DFT results

Formula  Symmetry  Theory  Volume [Å³ per atom]
NbS$_2$I$_2$  C2/m, monoclinic  HSE06+D3  27